AlN (aluminum nitride), Si atom occupying an Al lattice site paired with a Zr atom occupying an Al lattice site, charge 0, spin 1, about C1 symmetry, nucleus: N with 1 Si at 1.71 Å, 2 Al at 1.86 to 1.92 Å and 1 Zr at 2.18 Å, 2.18 Å from the atom with the most spin | r²SCAN on HSE06 geometries (remark: in a test radical the isotropic part was over 25% off the all-electron value) | isotropic hyperfine parameter A_iso of ¹⁴N: 4.57 MHz | nitrogen-14 anisotropic hyperfine parameter (A∥ − a)/2: 1.00 MHz
GaN (gallium nitride), Mn atom occupying a Ga lattice site paired with a H interstitial defect, charge +1, spin 2, about Cs symmetry, nucleus: N with 4 Ga at 1.98 to 2.02 Å and 1 Mn at 2.43 Å, 2.43 Å from the atom with the most spin | DD-PBE0 on HSE06 geometries | isotropic hyperfine parameter A_iso of ¹⁴N: 6.72 MHz | nitrogen-14 anisotropic hyperfine parameter (A∥ − a)/2: 0.91 MHz | ¹⁴N quadrupole coupling constant e²qQ/h: 0.39 MHz | atomic spin population (Voronoi partitioning): 0.071 electrons